Calculated properties

| crystal | system | method | nearest-neighbour distance from the molecule's O to surface Ti [angstrom] | vertical distance of the precursor's Ru above the undisturbed layer's highest heavy atom [angstrom] | sum of the Bader net atomic charges over the adsorbed molecule [e] |
|---|---|---|---|---|---|
| TiN (100), bare | RuO4 adsorbed on a full inhibitor layer of butanal (bound by butanal → C4H7O* + ½ H2; 5.6 per nm²), less one molecule per cell,, 1.78 nm² supercell | r2SCAN+rVV10 | 1.77 | -2.7 | -1.28 |